Calculated properties

Q: What does optPBE-vdW give for orthorhombic Cu₂MgS₂Se₂Si (Fmm2, No. 42)?
A: The E_f is -0.7 eV/atom.

Task: estimate the DFT (LDA) result for Na5BrI4 (I4/mmm) (remark: doubtful: it includes the strain energy of another functional's geometry).
Answer: E_f -1.6 eV/atom

Task: estimate the DFT-r2SCAN result for ilmenite-type CdGeO₃.
Answer: E_f -1.7 eV/atom

Task: estimate the DFT-PBEsol result for tetragonal AlIn₄Mg₅ (P4/mmm, No. 123).
Answer: E_f -0.1 eV/atom

Q: What does PET-OMat-S (machine-learned potential) give for cubic AgCl₆Cs₂Ir (Fm3̄m, No. 225)?
A: The E_f is -1.3 eV/atom.

Task: estimate the rev-vdW-DF2 result for monoclinic Nb₃O₁₀V (Pm, No. 6).
Answer: E_f -2.7 eV/atom

Q: What does vdW-DF-C09 give for trigonal Ca₂IrZn₆ (P3̄m1, No. 164) (remark: doubtful: it includes the strain energy of another functional's geometry)?
A: The E_f is -0.3 eV/atom.

Task: estimate the DFT-HSE06 result for trigonal In₂La₃Zn (P3̄m1, No. 164) (remark: doubtful: it includes the strain energy of another functional's geometry).
Answer: E_f -0.5 eV/atom